(2×1)-reconstructed Si(100) surface with each dimer capped by one OH and one H and all OH on the same side of the row, band of the antisymmetric C-H stretch of CH2 bonded to C and N (mixed with the antisymmetric C-H stretch of CH3 bonded to N; the higher in wavenumber of 2 such; one mode per cell) at the reacting site after the step O-H* + Hf(NEtMe)4 → O-Hf(NEtMe)3* + HNEtMe, 1.2 nm² cell
functional: rev-vdW-DF2
remark: the product may have lower forms
average bond length for the stretching mode: 1.110 Å

α-cristobalite SiO2(101) with a single-silanol density of 4.9 nm⁻², band of the Si-O stretch of OH bonded to Si (mixed with the motion of the slab's own bonds; one mode per cell) at the reacting site before the step O-SiH2I* + H2O → O-SiH2(OH)* + HI (earlier: SiH2I2 binds at O-H and loses I as HI), 1.6 nm² cell
functional: r2SCAN+rVV10
average bond length for the stretching mode: 1.627 Å
interatomic force constant along the bond axis, from the Cartesian Hessian: 26.9 eV/Å²
participation of the named motion in the band: 67 %

bare (0001)-oriented β-Si3N4 surface, band of the C-H stretch of CH3 bonded to N (the highest in wavenumber of 3 such; one mode per cell) at the reacting site after the step Hf(NEtMe)4 → Hf(NEtMe)3* + NEtMe*, 1.5 nm² cell
functional: r2SCAN+rVV10
remark: the product may have lower forms
average bond length for the stretching mode: 1.088 Å
interatomic force constant along the bond axis, from the Cartesian Hessian: 30.9 eV/Å²